Computed values

Formula & Symmetry & Theory & Density of states within about 0.4 eV of the Fermi level [states/eV per atom] \\
\hline
monoclinic Au$_{4}$In$_{4}$Sn$_{3}$Sb & Pm & DFT (PBEsol) & 0.379 \\